zinc-blende FeN (110) surface, 10.3 Å film
functional: RPBE
remark: doubtful: it includes the strain energy of another functional's geometry
surface energy: 1.71 J/m²

ScAlN$_{2}$ (110) surface (P4/mmm), 8.5 Å film
functional: DFT-LDA
surface energy: 1.28 J/m²